Computed values

At the transition-state theory on r2SCAN+rVV10 level, the reaction HfCl4 → HfCl3* + Cl* at a full inhibitor layer of dichlorodimethylsilane (bound by SiMe2Cl2 + H* → SiC2H6Cl* + HCl; 3.3 per nm²) on a-HfO2 with a surface OH coverage of 6.7 per nm² (surface cell area 1.19 nm², p = 10 Pa) (remark: not checked against measurements; an unconfirmed saddle; one patch of a glass that a learned potential made; the product can fall back, so it assumes a further step that takes 1 s; with estimated vibrations) shows a common logarithm of the net per-site reaction rate in s⁻¹ at 150 °C, competition from other reactions ignored of -21.8, a common logarithm of the net per-site reaction rate in s⁻¹ at 250 °C, competition from other reactions ignored of -20.2 and a common logarithm of the net per-site reaction rate in s⁻¹ at 350 °C, competition from other reactions ignored of -19.1.